First-principles data

[PBEsol on HSE06 geometries] ZrHfO4 [Pc], Y–H defect pair (Y_Hf–H_i), polar orthorhombic phase, Hf and Zr in alternate (001) planes, charge -1, spin 1/2, about C1 symmetry, nucleus: Zr with 7 O at 2.03 to 2.30 Å, 3.55 Å from the atom with the most spin (remark: not checked against measurements; this charge is never the stable one; the sign means little, as η is near 1): quadrupolar coupling constant of ⁹¹Zr = 21.0 MHz